Computed values

Calculations on C2H5N3O4S2 (P212121) with r2SCAN yield a band gap Eg neglecting spin-orbit coupling (r2SCAN) of 4.35 eV.
With r2SCAN, we obtain for SnSe2 (R-3m) a band gap Eg neglecting spin-orbit coupling (r2SCAN) of 0.58 eV. Experimentally, SnSe2 (CdI2 type (C6), P-3m1) has a band gap of 1.0 eV (indirect).
Calculations on NaLi2RuH5 (#71) with r2SCAN yield a band gap Eg neglecting spin-orbit coupling (r2SCAN) of 0.98 eV.
With r2SCAN, we obtain for Li2ZrGeSe4 (#10) a band gap Eg neglecting spin-orbit coupling (r2SCAN) of 0.10 eV.
Calculations on ThMgIr2H6 (#166) with r2SCAN yield a band gap Eg neglecting spin-orbit coupling (r2SCAN) of 0.76 eV.
Calculations on Ba5As3H (#193) with r2SCAN yield a band gap Eg neglecting spin-orbit coupling (r2SCAN) of 0.91 eV.
Calculations on C8H24Cl2N2Si4 (#14) with r2SCAN yield a band gap Eg neglecting spin-orbit coupling (r2SCAN) of 5.42 eV.
With r2SCAN, we obtain for indium monosulfide (#166) a band gap Eg neglecting spin-orbit coupling (r2SCAN) of 0.38 eV. Experiment gives InS (orthorhombic, Pnnm) a band gap of 1.9 eV.
Calculations on Na2LiGaBr4 (#74) with r2SCAN yield a band gap Eg neglecting spin-orbit coupling (r2SCAN) of 3.38 eV.
Calculations on NH4In(HPO3)2 (#186) with r2SCAN yield a band gap Eg neglecting spin-orbit coupling (r2SCAN) of 4.97 eV.
Calculations on Rb2LaYSe4 (P2/m) with r2SCAN yield a band gap Eg neglecting spin-orbit coupling (r2SCAN) of 2.42 eV.
With r2SCAN, we obtain for CsBiMo2O8 (P-3) a band gap Eg neglecting spin-orbit coupling (r2SCAN) of 3.92 eV.
Calculations on Ag3TaSe3S (#160) with r2SCAN yield a band gap Eg neglecting spin-orbit coupling (r2SCAN) of 1.91 eV.
Calculations on CuSH (#4) with r2SCAN yield a band gap Eg neglecting spin-orbit coupling (r2SCAN) of 1.86 eV.
Calculations on Cs4Th2(P2S6)3 (#2) with r2SCAN yield a band gap Eg neglecting spin-orbit coupling (r2SCAN) of 2.73 eV.
With r2SCAN, we obtain for Rb2Na2HgAs2 (#166) a band gap Eg neglecting spin-orbit coupling (r2SCAN) of 0.97 eV.
With r2SCAN, we obtain for Ba2TiSe4 (#11) a band gap Eg neglecting spin-orbit coupling (r2SCAN) of 2.17 eV.
With r2SCAN, we obtain for RhSbTe (#198) a band gap Eg neglecting spin-orbit coupling (r2SCAN) of 0.53 eV.
Calculations on C7H6ClN5Zn (#9) with r2SCAN yield a band gap Eg neglecting spin-orbit coupling (r2SCAN) of 3.71 eV.
Calculations on Cs3AgS2 (#167) with r2SCAN yield a band gap Eg neglecting spin-orbit coupling (r2SCAN) of 2.55 eV.
With r2SCAN, we obtain for Ca3P2S8 (#164) a band gap Eg neglecting spin-orbit coupling (r2SCAN) of 1.75 eV.
Calculations on AlN (P42/mnm) with r2SCAN yield a band gap Eg neglecting spin-orbit coupling (r2SCAN) of 4.48 eV. Experiment gives AlN (wurtzite, P63mc) a band gap of 6.2 eV (298 K).
With r2SCAN, we obtain for RbAuSe2 (#127) a band gap Eg neglecting spin-orbit coupling (r2SCAN) of 1.13 eV.
With r2SCAN, we obtain for Sb(SO4)F3 (#19) a band gap Eg neglecting spin-orbit coupling (r2SCAN) of 3.86 eV.